Simulation summary

According to rev-vdW-DF2, MoO2Cl2* + Si* → MoO2Cl* + SiCl* on Mo(111) (remark: this method missed its lab check; the top lies below the separated reactants or products) has an activation barrier with respect to the separately adsorbed reactants of 0.49 eV.
At the RPBE//rev-vdW-DF2 level, the reaction of adsorbed cyclo[C(CHC)CCHCHCH] with adsorbed O to adsorbed cyclo[C(CHC)CCCHCH] and OH on Rh(211) shows an activation barrier with respect to the separately adsorbed reactants of 1.75 eV.
At the r²SCAN+rVV10//rev-vdW-DF2 level, H transfer from HCOOH* to hfac* to form Hhfac* and HCOO* on the Ru(0001) surface (Hhfac: hexafluoroacetylacetone (enol), hfac: hexafluoroacetylacetonate) (remark: the same calculation in rev-vdW-DF2 missed its lab check; a lower minimum lies just before the saddle) shows an activation barrier with respect to the separately adsorbed reactants of 0.06 eV.
At the rev-vdW-DF2 level, the reaction NH* + O* → OH* + N* on Al-terminated γ-TiAl(110) (remark: this method missed its lab check) shows an activation barrier with respect to the separately adsorbed reactants of 1.21 eV.
At the optB88-vdW//rev-vdW-DF2 level, the reaction Co(tmeda)Cl2* + H* → Co(tmeda)Cl* + HCl* on Co/Si-terminated CoSi(100) (tmeda: tetramethylethylenediamine) (remark: the same calculation in rev-vdW-DF2 missed its lab check; the barrier may be far too high, as the path may not begin at the reactant's lowest pose; probably too high; only an estimate, as no saddle converged) shows an activation barrier with respect to the separately adsorbed reactants of 1.53 eV.
According to RPBE//rev-vdW-DF2, the reaction CH3N(CH)CH2CN(CH3)CH3* + O* → CH3N(C)CH2CN(CH3)CH3* + OH* on Ni(111) (remark: a lower path, on which other bonds change too, may exist) has an activation barrier with respect to the separately adsorbed reactants of 1.16 eV.
According to optB88-vdW//rev-vdW-DF2, CH3CNCH* + O* → CH2CNCH* + OH* on Ir(111) (remark: the same calculation in rev-vdW-DF2 missed its lab check) has an activation barrier with respect to the separately adsorbed reactants of 1.13 eV.
According to r²SCAN+rVV10//rev-vdW-DF2, CH2C(O)CHCO* + O* → CHC(O)CHCO* + OH* on Co(0001) (remark: the same calculation in rev-vdW-DF2 missed its lab check) has an activation barrier with respect to the separately adsorbed reactants of 1.53 eV.